[a mean-field microkinetic model on optB88-vdW//rev-vdW-DF2 (worse than guessing on published processes)] ABC-type thermal ALD of Mo on Mo(321) (A = Mo(CH2CHCH2)Cp(CO)2, B = O3, C = H2), doses: 10 Pa for 2 s then 100 Pa for 10 s then 100 Pa for 10 s, with 5 s purges (remark: this model missed its lab check; every site acts as a step edge in the model; the precursor already loosens a ligand as it lands; the model has no sink for the precursor's carbon, so any that stays limits growth; saturation is unsure, as dense layers rebuild the surface; no growth of Mo, with solid MoO2 favoured; that may be false, as this functional puts deposition too far uphill): net growth per cycle of molybdenum at a deposition temperature of 100 °C = 0.00 atoms/nm²